Simulation summary

According to HSE06 hybrid DFT, TaRhCoCu (No. 216) has a computed band gap of 0.0 eV.

According to HSE06 hybrid DFT, CdCoF₅ (No. 71) (applied [010]–[001] shear of +3.6%) has a computed band gap of 3.5 eV.

At the r2SCAN meta-GGA level, CaRuFeP₂ (No. 119) shows a computed band gap of 0.0 eV.

According to PBEsol+DMFT, Ni₇Sn (No. 187) ((0001) in-plane biaxial strain of -3.6%) has a computed band gap of 0.0 eV.

At the HSE06 hybrid DFT level, Pb₅S₂Se₂Te (No. 12) shows a computed band gap of 0.7 eV.

According to r2SCAN meta-GGA, TaSnSe₄ (No. 164) has a computed band gap of 0.0 eV.

According to HSE06 hybrid DFT, Mn₂CoGe (No. 123) (remark: doubtful: it relaxed to a cell whose proportions differ from the given one's by over 8%) has a computed band gap of 0.0 eV.

At the HSE06 hybrid DFT level, AgZnAlSe₃ (No. 9) shows a computed band gap of 1.7 eV.